Calculated properties

DFT (r2SCAN) predicts that MgNi2Sc in Fm-3m has a ρ_calc of 5.29 g/cm3, a crystal binding energy relative to isolated atoms of 4.06 eV atom⁻¹ and a density of states at the Fermi level of 0.71 per eV per atom.
r2SCAN+U predicts that Cs2KCoF6 in Fm-3m has a ρ_calc of 4.35 g/cm3 and an energy above the lowest-energy combination of other phases of -47 meV/atom.
r2SCAN+rVV10 predicts that As2Na2Pt in Cmcm has a ρ_calc of 5.92 g/cm3, a crystal binding energy relative to isolated atoms of 3.40 eV atom⁻¹ and a density of states at the Fermi level of 0.25 per eV per atom.
r2SCAN+rVV10 predicts that LiNb2Se6Ta in P6_322 has a ρ_calc of 6.73 g/cm3, an energy above the lowest-energy combination of other phases of -15 meV/atom, a crystal binding energy relative to isolated atoms of 5.07 eV atom⁻¹ and a density of states at the Fermi level of 0.54 per eV per atom.
In experiments on VC (Fm-3m), the density is 5.77 g/cm³ (specific gravity). In experiments on VC (NaCl-type, Fm-3m), the cohesive energy is 6.865 eV per atom. DFT (r2SCAN) gives VC in P63/mmc a ρ_calc of 5.79 g/cm3, a crystal binding energy relative to isolated atoms of 6.68 eV atom⁻¹ and a density of states at the Fermi level of 0.29 per eV per atom.
DFT (PBE) gives GeN2Sr in I-42d a ρ_calc of 5.30 g/cm3, an energy above the lowest-energy combination of other phases of -92 meV/atom and a crystal binding energy relative to isolated atoms of 4.49 eV atom⁻¹.
DFT (r2SCAN) gives I2Li2Ni3O12 in R-3 a ρ_calc of 5.70 g/cm3, an energy above the lowest-energy combination of other phases of 123 meV/atom, a crystal binding energy relative to isolated atoms of 3.66 eV atom⁻¹ and a density of states at the Fermi level of 0.22 per eV per atom.
DFT (r2SCAN) predicts that CsK2Na2 in I4/mmm has a ρ_calc of 1.20 g/cm3 and a crystal binding energy relative to isolated atoms of 0.87 eV atom⁻¹.
DFT (r2SCAN) predicts that BLi2S4Y in I-42m has a ρ_calc of 3.00 g/cm3, an energy above the lowest-energy combination of other phases of 71 meV/atom and a crystal binding energy relative to isolated atoms of 4.61 eV atom⁻¹.
DFT (PBE) predicts that B2CoHfO6 in R-3 has a ρ_calc of 5.85 g/cm3, an energy above the lowest-energy combination of other phases of 66 meV/atom and a crystal binding energy relative to isolated atoms of 6.60 eV atom⁻¹.
DFT (r2SCAN) gives Al3Mn8Zn5 in Pm-3m a ρ_calc of 6.18 g/cm3, a crystal binding energy relative to isolated atoms of 2.90 eV atom⁻¹ and a density of states at the Fermi level of 0.51 per eV per atom.
DFT (r2SCAN) gives LuO6WY in P-1 a ρ_calc of 8.29 g/cm3, an energy above the lowest-energy combination of other phases of 74 meV/atom and a crystal binding energy relative to isolated atoms of 6.95 eV atom⁻¹.
r2SCAN+D4 predicts that Br5ClCuNb in P1 has a ρ_calc of 4.32 g/cm3.
Experimentally, CaSn(BO3)2 (nordenskiöldine, dolomite type, R-3) has a density of 4.2 g/cm³ (natural mineral). DFT (r2SCAN) gives CaSn(BO3)2 in R-3c a ρ_calc of 4.14 g/cm3, an energy above the lowest-energy combination of other phases of 9 meV/atom and a crystal binding energy relative to isolated atoms of 6.10 eV atom⁻¹.
r2SCAN+rVV10 gives NaNdSe2 in R-3m a ρ_calc of 5.02 g/cm3 and an energy above the lowest-energy combination of other phases of -76 meV/atom.
r2SCAN+rVV10 gives Ba4Fe2I4Te5 in I4/m a ρ_calc of 5.36 g/cm3 and a crystal binding energy relative to isolated atoms of 3.84 eV atom⁻¹.